Simulation summary

Task: estimate the SevenNet-0 (machine-learned potential) result for F substituting for O in Zr6NO (space group P-31c) (1 in 4).
Answer: substitution energy 1.80 eV

Q: What does SevenNet-0 (machine-learned potential) give for ordered NbW₀.₅Mo₀.₅(110) (space group F4̄3m, no. 216) (9.0 Å thick film)?
A: The surface energy is 2.53 J/m².

Q: What does r2SCAN give for P substituting for S in TiNb3S6 (space group P6322) (1 in 24) (remark: doubtful: the cells may be in different spin or electronic states, so their differences needn't come from the stated change)?
A: The change in volume per atom is 0.173 %.

Task: estimate the r2SCAN result for neutral V_As (next to 4 Al) in Ga₃Al₂As₃Sb₂ (space group Imm2, no. 44) (30-atom simulation cell).
Answer: mean outward shift of the defect site's first shell of neighbours -0.138 Å and largest shift of a host atom 0.891 Å

Task: estimate the PBEsol result for Ag₂TaPO₆ (space group C2/m, no. 12).
Answer: mean distance from Ta to its 2 nearest neighbours 1.857 Å

Task: estimate the HSE06 result for RhCu₃ (space group I4/mmm, no. 139).
Answer: density of states within about 0.2 eV of the Fermi level 0.244 states/eV per atom and mean Fermi velocity 3.153 10⁵ m/s

Q: What does PBEsol give for Ti₃Ta₂C₄ (space group C2/m, no. 12)?
A: The bulk modulus is 239 GPa.

Q: What does HISS give for neutral V_Cl (1-fold site) in K₂NbCl₆ (potassium hexachloroniobate(IV)) (space group P4/mnc, no. 128) (36-atom simulation cell)?
A: The density of states within about 0.4 eV of the Fermi level is 0.307 states/eV per atom.

Q: What does HISS give for an ultrathin sheet of TiSn₄S₅Se₅?
A: The ionization potential is 6.80 eV.

Q: What does r²SCAN+rVV10 give for Fe₂P₂O₇ (iron(II) diphosphate) (space group C2/m, no. 12)?
A: The largest spin moment on one atom is 3.692 μB.

Q: What does HSE06 give for an ultrathin sheet of TiMn₂S₆ (space group C2/m, no. 12) (1 ML)?
A: The largest spin moment on one atom is 3.354 μB.

Task: estimate the LDA result for Sr₂Au₄AgZn₃ (space group C222, no. 21).
Answer: density of states within about 0.4 eV of the Fermi level 0.366 states/eV per atom

Q: What does AM05 give for Sr₄Ga₂SiGeN₂ (space group Pm, no. 6) (remark: doubtful: it includes the strain energy of another functional's geometry)?
A: The energy of formation is -0.78 eV per atom.

Q: What does r2SCAN give for the (11-20) surface of RbScTe2 (space group P63/mmc) (6.4 Å film)?
A: The electron affinity is 3.11 eV.

Q: What does r²SCAN+rVV10 give for alpha-PbO (space group P4/nmm)?
A: The calculated widest gap near the Fermi level is 1.489 eV and the calculated gap between filled and empty levels is 1.489 eV.
In the lab, it shows a band gap of 1.92 eV (α-PbO litharge, tetragonal).

Task: estimate the r2SCAN result for Na_Rb in Rb₂CdFCl₃ (space group Immm, no. 71) (1-in-10 replacement).
Answer: calculated widest gap near the Fermi level 4.155 eV and calculated gap between filled and empty levels 4.155 eV

Task: estimate the HSEsol result for monoclinic distrontium silicate.
Answer: calculated widest gap near the Fermi level 6.171 eV and calculated gap between filled and empty levels 6.171 eV

Q: What does MACE-MPA-0 (machine-learned potential) give for Cu3Nb2O8 (space group P-1) (remark: not the ground state)?
A: The energy of formation is -1.74 eV per atom.

Task: estimate the HSE06 result for the (100) surface of Cd5S4Te (space group I-4m2) (4.2 Å film).
Answer: ionization potential 5.75 eV

Task: estimate the LDA result for neutral Pd_Al (12-fold site) in YPdAl₅ (space group P4/mmm, no. 123) (28-atom simulation cell).
Answer: density of states within about 0.4 eV of the Fermi level 0.281 states/eV per atom

Q: What does BEEF-vdW give for CuAgBiO₃ (space group Pc, no. 7) (remark: doubtful: the gap is so narrow that the bands may be crossed or inverted)?
A: The calculated band gap is 0.05 eV.

Q: What does LDA give for neutral Fᵢ in MgTe (magnesium telluride) (space group R3̄m, no. 166) (Mg-rich limit, 28-atom supercell) (remark: doubtful: it includes the strain energy of another functional's geometry)?
A: The defect formation energy is -2.97 eV.

Q: What does r2SCAN give for K₂CuO₂(110) (space group I4/mmm, no. 139) (10.9 Å thick film)?
A: The ionization potential is 3.62 eV.

Q: What does PBEsol give for neutral Ta_Co in a sheet of PdCo₂Ta₄Se₁₂ (38-atom simulation cell) (remark: doubtful: the moment doesn't fit the electron count, so bands are partly filled on this k-mesh)?
A: The net spin moment of the cell is 0.667 μB and the largest spin moment on one atom is 0.152 μB.

Task: estimate the r²SCAN-L result for Ti3VO8 (space group Immm) (remark: doubtful: it includes the strain energy of another functional's geometry).
Answer: energy of mixing from VO2 and TiO2 in the P42/mnm structure 20.18 meV/atom

Q: What does PBEsol give for MnRhPt₆ (space group I4/mmm, no. 139)?
A: The lattice constant a is 5.486 Å and the lattice constant c is 7.769 Å.

Task: estimate the HSEsol result for an ultrathin sheet of 12H-cadmium diiodide (space group P3̄m1, no. 164) (2 monolayers).
Answer: ionization potential 7.00 eV

Task: estimate the PBEsol result for the (100) surface of K2CdGeO4 (space group I-4) (14.7 Å film).
Answer: ionization potential 5.62 eV

Q: What does PBEsol give for W₅Mo(100) (space group C2/m, no. 12) (18.9 Å thick film) (remark: doubtful: this method may have relaxed the cell to another structure than the given one)?
A: The work function is 4.22 eV.

Task: estimate the PBEsol result for a neutral In vacancy (next to 1 Au, 3 Pd and 6 Sn) in PdAu3In3Sn3 (space group P3m1) (30-atom cell) (remark: doubtful).
Answer: density of states within about 0.4 eV of the Fermi level 0.381 states/eV per atom

Q: What does PET-MAD-S 1.6 (machine-learned potential) give for Pt₃Te₂(101̄1) (space group R32, no. 155) (14.1 Å thick film)?
A: The surface energy is 0.66 J/m².

Task: estimate the r2SCAN result for A15 elemental chromium(001) (6.2 Å thick film).
Answer: density of states within about 0.2 eV of the Fermi level 1.079 states/eV per atom